DFT results

We ran PBEsol0 on SnGe₂O₆ (space group C2) (remark: doubtful: it includes the strain energy of another functional's geometry) and found that its energy relative to the composition-weighted average of GeO₂ and SnO₂ in their P3221 forms is -9.516 meV atom⁻¹.